At the RPBE on rescaled r2SCAN geometries level, Br bound to the Ta vacancy in ditantalum nitride (Ta2N) (space group P-31m) (Br coordinated by 7 Ta and 4 N, vacancy formation energy included, Br referenced to Br2 gas and removed Ta to elemental Ta) (remark: not checked against measurements) shows a dissolution energy neglecting zero-point vibrations of 4.46 eV and a zero-point-corrected dissolution energy (zero-point term from r²SCAN) of 4.48 eV.

At the HSE06 on r2SCAN geometries level, a Zn atom (bonded to 4 O; 3.48 Å from the defect) at an O vacancy (charge 0; the missing O was bonded to 1 Ga and 2 Zn; nearest metals Zn at 1.6 Å, Zn at 1.6 Å, Ga at 1.6 Å, Zn at 3.3 Å and Zn at 3.4 Å) in non-crystalline Ga-Zn oxide of metal composition Ga:Zn = 1:2 (remark: such values missed their lab check; a learned potential made the glass) shows a C_Q(⁶⁷Zn) of 36.9 MHz.

At the rev-vdW-DF2//r2SCAN+rVV10 level, the etch step (*Si)Ge(OH)3 + H(g) → *Si• + GeH(OH)3(g) (H• breaking the last Ge-Si back bond, from the Ge side) on Si(111), with one H on each top Si atom (1.15 nm² cell) (remark: not checked against measurements) shows a net energy change from isolated reactants to isolated products of -0.71 eV, a reaction energy from separated reactants to adsorbed products of -1.02 eV and a desorption energy E_des of the volatile product of 0.31 eV.

According to r2SCAN, Be-doped GaAlAs2 (P-4m2, 1.4×10²¹ cm⁻³, 12.5% of Al sites substituted) (ordered alloy supercell, periodic charge-neutral doping, pristine r2SCAN lattice constants) (remark: not checked against measurements) has a mean normal strain (ε_xx + ε_yy + ε_zz)/3 on freeing the cell of -0.544 %, a relative change in lattice parameter c on relaxing the cell of -0.552 %, a strain normal to the c axis if the cell were allowed to relax of -0.539 %, a Δa/a per unit doping concentration of -3.97 Å³ and a calculated bandgap variation arising from impurity-induced lattice strain alone of 0.052 eV.

At the RPBE on r2SCAN geometries level, an extra Pt atom in amorphous Ru46W28N26 (relaxed from the largest voids, mean over sites) (remark: the same calculation in r2SCAN missed its lab check; a learned potential made the glass; an estimate, as the glass settled further at some sites; single hops understate the barrier to diffusion) shows a saddle-point energy of the lowest-barrier hop relative to bulk Pt of 1.70 eV.

At the r2SCAN on HSE06 geometries level, the yttrium-tungsten pair (Y_Hf–W_Hf) in monoclinic hafnium oxide (space group P21/c) (charge 0, spin 1/2, about C1 symmetry, nucleus: Y with 7 O at 2.16 to 2.35 Å, part of the defect, 3.31 Å from the atom with the most spin) (remark: hardly checked against measurements for such a metal; the isotropic part lacks core polarization) shows an A_iso(⁸⁹Y) of -4.00 MHz and an anisotropic ⁸⁹Y hyperfine parameter b (A∥ = a + 2b) of -0.31 MHz.

According to PBEsol, tantalum trialuminide (TaAl3) (space group I4/mmm) (D0₂₂ structure, uniaxial compression along [110], other stresses relaxed) has a σ_true (compression positive) at compressive strain ε = 12% of 63.8 GPa.

At the r2SCAN on r2SCAN+rVV10 geometries level, an O atom (in C3H9O3Ti; bonded to C and Ti; one of 2 alike) of the adsorbed product of the step O-H* + Ti(OMe)4 → O-Ti(OMe)3* + MeOH on surface-hydroxylated anatase TiO2(001) (4.7 OH_t/nm²) (0.78 nm⁻² coverage) (remark: the real surface's full reconstruction is left out; the product may have lower forms) shows a Bader atomic charge q(O) in the electronic ground state of -1.13 e, an O Bader charge (core-hole state, incl. hole charge) of -0.68 e, a gain in QTAIM electron population of the adsorbate due to the core hole (exaggerates the charge transfer) of 0.26 and an initial-state ΔBE(O 1s) range across like atoms (max − min) of 0.12 eV.

At the optB86b-vdW on r2SCAN geometries level, yttrium diffusion via vacancies in tungsten (W) (space group Pm-3n) (substitutional on the W site, paired with V_W) (remark: the same calculation in r2SCAN missed its lab check on differences between solutes) shows an activation energy for diffusion including vacancy formation, thermal equilibrium vacancies of 5.70 eV and a diffusion activation energy at constant vacancy concentration of 2.09 eV.

At the r2SCAN level, polar o-Hf0.5Zr0.5O2 co-doped with cation-site Y (12.5%) and anion-site F (6.25%) (stress-free, one Hf14Zr14Y4O60F4 SQS, monodomain, 1 = long axis, 3 = polarization direction with fluorite as the nonpolar reference) (remark: not checked against measurements) shows a stiffness matrix element C44 of 83 GPa, a stiffness matrix element C55 of 77 GPa and a stiffness matrix element C66 of 112 GPa.

According to r2SCAN on HSE06 geometries, the complex formed by vanadium replacing silicon and silicon on the carbon site in 4H-silicon carbide (4H polytype, charge -1, spin 1, on the quasi-cubic site of C and the quasi-cubic site of Si, about C3v symmetry, nucleus: V with 4 C at 2.00 to 2.42 Å and 4 Si at 2.28 to 2.65 Å, part of the defect and with the most spin) has a Voronoi atomic spin population ρ of 1.609 electrons.

According to HSE06 ΔSCF, an O atom (bonded to 3 Zr at 2.02 to 2.09 Å; 2.3 Å from the defect's centre; 5.2 Å into the amorphous Hf0.5Zr0.5O2 from the interface) at an O vacancy (charge 0; 5.6 Å into the amorphous Hf0.5Zr0.5O2 from the interface) in a stack of amorphous Hf0.5Zr0.5O2 on amorphous SiO2 (remark: atoms' shifts narrowly missed their lab check; one small model of the interface; includes a wider rearrangement of the stack) has an O 1s core-level shift (CLS) referenced to the same atom in the defect-free cell of 0.03 eV.